Simulation summary

We ran HISS on Sc$_3$HfZr$_2$Ni$_6$ [C2/m] ((001)-plane biaxial strain: +2%, cell clamped out of plane) and found that its calculated band gap is 0.00 eV.